Mg2Cd2S3Se (space group P3m1, trigonal) was studied in PBEsol+D3, where its E_form equals -1.04 eV per atom.
Within DFT-PBEsol, Sc5SbAs4 (space group Immm, orthorhombic) is found to have an E_form of -1.31 eV per atom.
B3P2Sb (space group P-4m2, tetragonal) was studied in vdW-DF3-opt1, where its E_form equals -0.05 eV per atom.
Within DFT-HSE06, Ca2MgAl3 (space group R-3m, rhombohedral) is found to have an E_form of -0.25 eV per atom.
Within GAM, Ag2CuSbSe4 (space group I-4, tetragonal) is found to have an E_form of -0.11 eV per atom.
In5GaP6 (space group P3m1) was studied in DFT-PBEsol, where its E_form equals -0.22 eV per atom.
Within vdW-DF-cx, Sc3Rh2Zn (space group P4/mmm, tetragonal) (remark: doubtful: it includes the strain energy of another functional's geometry) is found to have an E_form of -0.84 eV per atom.
Within DFT-HSE06, Cu3SbTe4 (space group I-42m, tetragonal) (remark: doubtful: it includes the strain energy of another functional's geometry) is found to have an E_form of -0.16 eV per atom.
Within DFT-PBEsol, Ti2PtPd (space group P4/mmm, tetragonal) is found to have an E_form of -0.76 eV per atom.
CsAcTeSe (space group R3m, rhombohedral) was studied in DFT-r2SCAN, where its E_form equals -1.93 eV per atom.
MgHgZn3S5 (space group R3m, rhombohedral) was studied in DFT-r2SCAN, where its E_form equals -0.95 eV per atom.
Sr4O2SBr2 (space group C2/m, monoclinic) was studied in DFT-PBEsol, where its E_form equals -2.45 eV per atom.
Within PET-OMat-S (machine-learned potential), NiPtAl2 (space group P4/mmm, tetragonal) is found to have an E_form of -0.78 eV per atom.
Within DFT-HSE06, VNi2Ag (space group P4/mmm) is found to have an E_form of 0.13 eV per atom.
Within DFT-r2SCAN, In5Al2Sb3As4 (space group R3m) is found to have an E_form of -0.32 eV per atom.
Y2AlInI8 (space group P-1) was studied in SCAN (remark: doubtful: it includes the strain energy of another functional's geometry), where its E_form equals -1.28 eV per atom.